DFT results

Au2CaO4 in I4_1/a | DFT (r2SCAN) | magnetic moment 0.00 μB/atom
GaLaPr4 in P-3m1 | DFT (r2SCAN) (remark: 4f moments left out) | magnetic moment 0.00 μB/atom
AlSSe2Y in Pnma | r2SCAN+rVV10 | magnetic moment 0.00 μB/atom
Lu2NiO5Sr in Pnma | DFT (r2SCAN) | magnetic moment 0.00 μB/atom
FeLiO6Pr2 in P2_1/c | DFT (r2SCAN) (remark: 4f moments left out) | magnetic moment 0.00 μB/atom
AgGa2LiSe4 in I-4 | DFT (r2SCAN) | magnetic moment 0.00 μB/atom
rhombohedral BiI3 in R-3 | r2SCAN+D4 | magnetic moment 0.00 μB/atom
Al9Ni6SnTb2 in P6/mmm | DFT (r2SCAN) (remark: 4f moments left out) | magnetic moment 0.00 μB/atom